Simulation summary

Formula & Space group & System & Theory & Average outward displacement of the defect's nearest neighbors [Å] & Largest displacement magnitude among host-lattice atoms [Å] \\
\hline
CMo$_3$N$_3$Ti & P3m1, trigonal & Vac$_{\mathrm{N}}^{×}$ center (site 2 of 3), calculated in a cell of 32 atoms & PBEsol & 0.029 & 0.070 \\
GeN$_8$Si$_5$ & Pm, monoclinic & Vac$_{\mathrm{Si}}^{×}$ center (site 3 of 5), calculated in a cell of 28 atoms & PBEsol & 0.149 & 0.187 \\